r²SCAN gives interstitial-type O defect near the interface of a monoclinic ZrO₂(001) layer on non-crystalline SiO₂ (4.1 Å deep in the amorphous SiO₂ measured from interface #1, number of Si bonds 2 for charge 0 e and 2 for charge -2 e) (remark: one site in one model; includes a wider rearrangement of the stack; the defect moves or rebonds away from this site; not converged with the cell's size; its depth differs with its charge; the same calculation in HSE06 missed its lab check) a Hubbard U of the defect level, U_eff, with q = -1 as the middle charge state of -1.41 eV.

HSE06 gives a near-interfacial germanium vacancy in a SiO₂/Si₀.₇₅Ge₀.₂₅ heterostructure ((110) orientation, Si₀.₇₅Ge₀.₂₅ strained to match Si) (d_int = 6.5 Å in Si₀.₇₅Ge₀.₂₅ (interface #2), 1NN shell: 1 Ge, 3 Si) (remark: one site in one model; includes a wider rearrangement of the stack; this method missed its lab check) a Hubbard U of the defect level, U_eff, with q = -1 as the middle charge state of 0.28 eV.

TASK gives V_O near the Al₂O₃/Ge(001) interface (6.0 Å into amorphous Al₂O₃ from interface 2, the lower (001) face of Ge against Al₂O₃, site bonded to 3 Al) (remark: one site in one model; includes a wider rearrangement of the stack; not converged with the cell's size; a lower structure may be missing; the same calculation in HSE06 missed its lab check) a Hubbard U of the defect level, U_eff, with q = +1 as the middle charge state of 0.06 eV.

HISS gives N_O point defect close to the interface of amorphous Al₂O₃ on amorphous InGa₃Zn₂O₈ (6.3 Å deep in the a-InGa₃Zn₂O₈ layer measured from interface 1, bonded to 1 Ga, 2 In and 1 Zn) (remark: one site in one model; includes a wider rearrangement of the stack; a lower state of another sort isn't counted; not converged with the cell's size; an unsure charge correction; the same calculation in HSE06 missed its lab check) a Hubbard U of the defect level, U_eff, with q = +4 as the middle charge state of -0.06 eV.

TASK gives V_As near the In₀.₅Ga₀.₅P/GaAs(001) interface, with the In₀.₅Ga₀.₅P pseudomorphic (depth 2.1 Å in GaAs from interface 1, 4 Ga nearest neighbours) (remark: one site in one model; the same calculation in HSE06 missed its lab check) a Hubbard U of the defect level, U_eff, with q = +2 as the middle charge state of -0.36 eV, a Hubbard U of the defect level, U_eff, with q = +1 as the middle charge state of 1.10 eV and a Hubbard U of the defect level, U_eff, with q = 0 as the middle charge state of 0.00 eV.

r2SCAN+rVV10 gives an interstitial O defect in the near-interface region of an amorphous HfO₂/monolayer WS₂ stack (0.1 Å into the monolayer WS2 from interface 1, bonded to 1 S at charge 0, bonded to 1 H + 1 Hf at charge -2) (remark: one site in one model; the defect moves or rebonds away from this site; the same calculation in HSE06 missed its lab check) a Hubbard U of the defect level, U_eff, with q = -1 as the middle charge state of -1.59 eV.

TASK predicts that Ga_As near the interface of Al₂O₃ on GaAs(001) with As termination (6.5 Å into the GaAs from interface 2, the lower As-terminated (001) face of GaAs against Al2O3, at a site bonded to 4 Ga) (remark: one site in one model; not converged with the cell's size; the same calculation in HSE06 missed its lab check) has a Hubbard U of the defect level, U_eff, with q = 0 as the middle charge state of 0.45 eV and a Hubbard U of the defect level, U_eff, with q = -1 as the middle charge state of 0.43 eV.

HSE06 predicts that V_Ga near the HfO₂/(0001)-oriented GaN interface (GaN side of interface 1, the Ga-face (0001) of GaN facing HfO₂, 6.1 Å in, 4 N neighbours) (remark: one site in one model; this method missed its lab check) has a Hubbard U of the defect level, U_eff, with q = -1 as the middle charge state of 0.39 eV.

HSE06 predicts that oxygen vacancy near the interface of (0001)-oriented GaN with Al₂SiO₅ (d = 3.7 Å into a-Al₂SiO₅ from interface 2 (GaN N face (0001̄) / Al₂SiO₅), site bonded to 1×Al + 1×Si) (remark: one site in one model; includes a wider rearrangement of the stack; not converged with the cell's size; a lower structure may be missing; this method missed its lab check) has a Hubbard U of the defect level, U_eff, with q = +1 as the middle charge state of -0.91 eV.

HSE06 gives a Ga vacancy near the interface of HfO2 on GaAs(110) (5.0 Å into the GaAs from interface 2, the lower (110) face of GaAs against HfO2, at a site bonded to 4 As) (remark: one site in one model; the defect moves or rebonds away from this site; this method missed its lab check) a Hubbard U of the defect level, U_eff, with q = +2 as the middle charge state of -0.63 eV and a Hubbard U of the defect level, U_eff, with q = +1 as the middle charge state of 1.23 eV.

TASK predicts that an O vacancy near the interface of amorphous SiO2 on β-Ga2O3(-201) (5.8 Å into the amorphous SiO2 from interface 2, at a site bonded to 2 Si) (remark: one site in one model; not converged with the cell's size; the same calculation in HSE06 missed its lab check) has a Hubbard U of the defect level, U_eff, with q = +1 as the middle charge state of -2.23 eV.

r²SCAN predicts that a Si vacancy near the interface of Al2O3 on 4H-SiC(0001) (4.0 Å into the 4H-SiC from interface 2, the C face, (000-1), of 4H-SiC against Al2O3, at a site bonded to 4 C) (remark: one site in one model; the defect moves or rebonds away from this site; includes a wider rearrangement of the stack; involves a charge that breaks a bond of the interface's own; the same calculation in HSE06 missed its lab check) has a Hubbard U of the defect level, U_eff, with q = +1 as the middle charge state of 0.30 eV.

TASK gives O-vacancy defect near the interface of an amorphous La₂O₃ film on amorphous HfO₂ (a-La₂O₃ side, 4.9 Å from interface 1, site with 4 La nearest neighbors) (remark: one site in one model; the same calculation in HSE06 missed its lab check) a Hubbard U of the defect level, U_eff, with q = -1 as the middle charge state of 0.36 eV.

TASK predicts that O interstitial near the amorphous HfO₂/amorphous In₃GaZn₂O₈ interface (in a-HfO₂ 1.4 Å from interface 2, nearest neighbours 2 Hf + 1 O when q = 0, 2 Hf + 1 Zn when q = -2) (remark: one site in one model; the defect moves or rebonds away from this site; not converged with the cell's size; the same calculation in HSE06 missed its lab check) has a Hubbard U of the defect level, U_eff, with q = -1 as the middle charge state of -1.03 eV.

TASK gives C on Si's site near the interface of nitrided SiO2 on the polar faces of 4H-SiC (1.1 Å into the 4H-SiC from interface 2, the C face, (000-1), of 4H-SiC against nitrided SiO2, at a site bonded to 2 C + 2 N) (remark: one site in one model; its depth differs with its charge; the same calculation in HSE06 missed its lab check) a Hubbard U of the defect level, U_eff, with q = -3 as the middle charge state of 0.04 eV.

HSE06 gives V_Si near the interface of HfO₂/SiO₂ on Si₀.₇₅Ge₀.₂₅(001) strained to Si (depth 1.6 Å in Si₀.₇₅Ge₀.₂₅ from interface 4, the lower (001) Si₀.₇₅Ge₀.₂₅ face in contact with SiO₂, bonded to 4 Si) (remark: one site in one model; includes a wider rearrangement of the stack; not converged with the cell's size; this method missed its lab check) a Hubbard U of the defect level, U_eff, with q = -1 as the middle charge state of 0.47 eV.